Calculations on Al2Cu2PtCoZr2 (space group P-4m2) with r2SCAN yield a formation energy from the elements of -0.58 eV atom⁻¹. With r2SCAN, we obtain for Ga2IrBa (space group R-3m) a formation energy from the elements of -0.59 eV atom⁻¹. With optB88-vdW, we obtain for ZnKP (space group P-6m2) a formation energy from the elements of -0.60 eV atom⁻¹. With r2SCAN+rVV10, we obtain for CoMoTaTi (space group Imm2) a formation energy from the elements of -0.08 eV atom⁻¹. With HSE06, we obtain for AgAuSc (space group P4/mmm) (remark: doubtful: it includes the strain energy of another functional's geometry) a formation energy from the elements of -0.60 eV atom⁻¹. Calculations on CoFe3Si4 (space group R3) with r2SCAN (remark: doubtful) yield a formation energy from the elements of -0.35 eV atom⁻¹. Calculations on Bi2CaSr2 (space group Cmc21) with PBEsol yield a formation energy from the elements of -0.91 eV atom⁻¹. Calculations on WTiZr2N4 (space group C2/m) with PBEsol yield a formation energy from the elements of -1.50 eV atom⁻¹. Calculations on SnY4N5 (space group I4/m) with PBEsol yield a formation energy from the elements of -1.41 eV atom⁻¹. Calculations on AgCo4Ru3 (space group Cm) with PET-OMat-S (machine-learned potential) yield a formation energy from the elements of 0.27 eV atom⁻¹. Calculations on TaMg3O4 (space group Cmmm) with r2SCAN yield a formation energy from the elements of -2.39 eV atom⁻¹. With HSE06, we obtain for BiSb3Se6 (space group C2/c) (remark: doubtful: it includes the strain energy of another functional's geometry) a formation energy from the elements of 0.04 eV atom⁻¹. Calculations on Ta2Nb4As3Sb3 (space group Cm) with PET-OMAD-S (machine-learned potential) yield a formation energy from the elements of -0.41 eV atom⁻¹. Calculations on Ni5Mn2Sb (space group I4/mmm) with LAK (remark: doubtful: it includes the strain energy of another functional's geometry) yield a formation energy from the elements of -0.08 eV atom⁻¹. Calculations on Cd3PbSeTe3 (space group Pmm2) with LDA (remark: doubtful: it includes the strain energy of another functional's geometry) yield a formation energy from the elements of -0.28 eV atom⁻¹. With PBEsol, we obtain for Cu2CdS4 (space group I41/a) a formation energy from the elements of -0.16 eV atom⁻¹. With PBEsol, we obtain for TlTe2 (space group C2/m) a formation energy from the elements of -0.05 eV atom⁻¹. With PBEsol, we obtain for Mn2Ni2PdCu (space group I4/mmm) (I4/mmm order with 67% unlike pairs) a formation energy from the elements of 0.00 eV atom⁻¹. With PET-OMAD-S (machine-learned potential), we obtain for CuSiP2 (space group I-42d) a formation energy from the elements of -0.15 eV atom⁻¹. Calculations on AlAgMg2Te4 (space group I-42m) with r2SCAN yield a formation energy from the elements of -0.74 eV atom⁻¹. With r2SCAN, we obtain for HfCuGa2 (space group Cmcm) a formation energy from the elements of -0.36 eV atom⁻¹. Calculations on YNiZn4 (space group F-43m) with r2SCAN yield a formation energy from the elements of -0.20 eV atom⁻¹. Calculations on CdBeGe2As4 (space group I-4) with MACE-MPA-0 (machine-learned potential) yield a formation energy from the elements of -0.11 eV atom⁻¹. Calculations on GaFe3Mg2 (space group R-3m) with r2SCAN yield a formation energy from the elements of 0.01 eV atom⁻¹. With PET-MAD-S 1.6 (machine-learned potential), we obtain for B3AlN3Sb (space group Pm) a formation energy from the elements of -0.37 eV atom⁻¹. Calculations on Al3Cu7 (space group Cm) with PBEsol yield a formation energy from the elements of -0.12 eV atom⁻¹. With PBEsol, we obtain for Cu2ZnGeS4 (space group Ama2) a formation energy from the elements of -0.48 eV atom⁻¹. With PET-OMat-S (machine-learned potential), we obtain for ordered Hf0.5Zr0.5N (space group Pmmn) a formation energy from the elements of -1.82 eV atom⁻¹. Calculations on Fe7Si2O12 (space group C2/c) with HSE06 yield a formation energy from the elements of -1.97 eV atom⁻¹. Calculations on GaIn3As2Sb2 (space group Pm) with OFR2 (remark: doubtful: it includes the strain energy of another functional's geometry) yield a formation energy from the elements of -0.20 eV atom⁻¹. With r2SCAN, we obtain for ordered Ba1.5Sr0.5SiO4 (space group Amm2) a formation energy from the elements of -2.97 eV atom⁻¹. Calculations on Hf3Pt (space group Pm-3n) with SCAN (remark: doubtful: it includes the strain energy of another functional's geometry) yield a formation energy from the elements of -0.73 eV atom⁻¹.